First-principles data

At the HISS+SOC level, the (11-20) surface of Na2SrO2 (P-3m1) (7.5 Å film) shows a calculated electronic band gap of 3.58 eV.
At the DFT-LDA level, a (100) slab of orthorhombic AlSi2Zr2 (Immm) (7.7 Å film) shows a calculated electronic band gap of 0.00 eV.
At the HSE06 hybrid DFT level, D0c AlPt3 shows a calculated electronic band gap of 0.00 eV.
At the HSE06 hybrid DFT level, a (100) film of Ag4In5 (about 10 Å thick) shows a calculated electronic band gap of 0.00 eV.
According to HSE06 hybrid DFT, a (100) slab of tetragonal Co4GaMn3 (I4/mmm) (6.0 Å film) has a calculated electronic band gap of 0.00 eV.
At the r2SCAN meta-GGA level, orthorhombic AgCuIn2Ni2 (Amm2) shows a calculated electronic band gap of 0.00 eV.
At the HSE06 hybrid DFT level, a freestanding sheet of Hf2S2SeTe shows a calculated electronic band gap of 1.13 eV.
According to DFT (PBEsol), a (11-20) slab of trigonal As2HfNi2 (P-3m1) (3.9 Å film) has a calculated electronic band gap of 0.00 eV.
According to HISS, a (11-20) slab of hexagonal C2InSZr4 (P-6m2) (6.7 Å film) has a calculated electronic band gap of 0.00 eV.
According to HSEsol, monoclinic Cd2Ga3VZn (C2/m) has a calculated electronic band gap of 0.00 eV.
At the r2SCAN+SOC level, a (110) slab of tetragonal Hf2MoRu (P4/mmm) (4.6 Å film) shows a calculated electronic band gap of 0.00 eV.
At the r2SCAN meta-GGA level, the (001) surface of NbNiSi (Pnma) (7.0 Å film) shows a calculated electronic band gap of 0.00 eV.
At the RS-DDH level, orthorhombic CdNaRbTe2 (Cccm) shows a calculated electronic band gap of 2.51 eV.
At the HSE06 hybrid DFT level, a (10-10) slab of hexagonal AlLa6Sb2 (P-62m) (14.7 Å film) shows a calculated electronic band gap of 0.00 eV.
At the r2SCAN meta-GGA level, a (101) film of Ca2ScPd3 (about 10 Å thick (on the ordered crystal's own axes), with La for the outermost Ca) shows a calculated electronic band gap of 0.00 eV.
At the vdW-DF2 level, a (11-20) slab of trigonal Nb2Ru (P-3m1) (9.0 Å film) shows a calculated electronic band gap of 0.00 eV.
According to DFT (PBEsol), the (101) surface of Li4SSe (P4/mmm) (10.0 Å film) has a calculated electronic band gap of 3.25 eV.
According to sX-LDA, a (0001) slab of hexagonal BMg3N3 (P63/m) (6.7 Å film) has a calculated electronic band gap of 2.58 eV.
At the HSE06 hybrid DFT level, trigonal HfOZr (P3m1) shows a calculated electronic band gap of 0.00 eV.
According to HSE06 hybrid DFT, a (001) slab of monoclinic Mg5Pd6Sn (P2/m) (13.2 Å film) has a calculated electronic band gap of 0.00 eV.
According to DFT-LDA, a (110) slab of tetragonal HfIr2Mg (P4/mmm) (6.8 Å film) has a calculated electronic band gap of 0.00 eV.
At the HSE06 hybrid DFT level, a (100) slab of orthorhombic HfIrNb2O8 (Cmmm) (10.2 Å film) shows a calculated electronic band gap of 0.00 eV.
According to HSE06 hybrid DFT, PbCuTe2 (P4/nmm) has a calculated electronic band gap of 0.00 eV.
At the r2SCAN+D3(BJ)-ATM+SOC level, triclinic STe5 (P1) shows a calculated electronic band gap of 0.50 eV.
According to HISS+SOC, a (010) slab of double perovskite Ca2MgO6W (11.1 Å film) has a calculated electronic band gap of 4.30 eV.
According to HSE06 hybrid DFT, perovskite CaO3Sn has a calculated electronic band gap of 4.23 eV. Experimentally, it has an optical gap of 4.44 eV (perovskite).
According to HSE06+D3(BJ), a freestanding sheet of hexagonal N3W2 (2 layers) has a calculated electronic band gap of 0.00 eV.
According to DFT-LDA, hexagonal Ag3Sb (P63/mmc) has a calculated electronic band gap of 0.00 eV. Experiment gives Ag3Sb (phase not stated) a band gap of 0 eV (metallic, no gap).
According to HSEsol, a (11-20) slab of rhombohedral Ag6AlIn (R-3) (11.5 Å film) has a calculated electronic band gap of 0.00 eV.
According to r2SCAN+rVV10, a (100) slab of tetragonal CoNiPt2 (I4/mmm) (7.5 Å film) has a calculated electronic band gap of 0.00 eV.
According to HISS, monoclinic Co8Fe (C2/m) has a calculated electronic band gap of 0.00 eV.
At the DFT (PBEsol) level, hexagonal GeSi2Ti3Zr3 (P-62m) shows a calculated electronic band gap of 0.00 eV.